{"compound": "glassy InGaZnO₄", "system": "O atom (bonded to 1 In, 1 Ga and 1 Zn; 2.82 Å from the defect) at an O vacancy (charge 0; the missing O was bonded to 1 In, 1 Ga and 1 Zn; nearest metals In at 1.6 Å, Ga at 1.6 Å, Zn at 2.7 Å, Zn at 3.1 Å and Ga at 3.4 Å)", "method": "r2SCAN meta-GGA", "remark": "such values missed their lab check; a learned potential made the glass", "¹⁷O quadrupolar coupling constant C_Q [MHz]": 4.89, "quadrupole asymmetry parameter η": 0.54}